First-principles data

When an O atom (bonded to 1 In, 2 Ga and 1 Zn; 3.78 Å from the defect) at an O vacancy (charge +2; the missing O was bonded to 3 Ga; nearest metals Ga at 1.7 Å, Ga at 2.1 Å, Ga at 2.7 Å, Ga at 2.7 Å and In at 3.3 Å) in amorphous InGaZnO4 generated with a cooling rate of 3 K/ps is calculated with HSE06 on r2SCAN geometries (remark: such values missed their lab check; a learned potential made the glass; includes a lasting rearrangement of the glass), the C_Q (e²qQ/h) of ¹⁷O is -3.02 MHz.